First-principles data

- SnSbTe2 [R-3m]: r2SCAN volume 31.4 Å³/atom